Computed values

Task: estimate the LDA result for HfNb3Si4 (Pm).
Answer: formation energy per atom -0.69 eV atom⁻¹

Task: estimate the PBEsol result for CPb2 (Imma) (remark: doubtful).
Answer: density of states within about 0.2 eV of the Fermi energy 0.424 states/eV per atom

Task: estimate the PET-MAD-S 1.6 (machine-learned potential) result for CsCdI2Br (Pmmm) (-1.2% uniaxial strain along [010]).
Answer: elastic strain energy 0.688 meV/atom and uniaxial stress σ (positive in tension) -0.486 GPa

Task: estimate the SevenNet-0 (machine-learned potential) result for TaSi2 (I4/mmm) (remark: without LO-TO splitting).
Answer: ω_max(Γ) 279 cm-1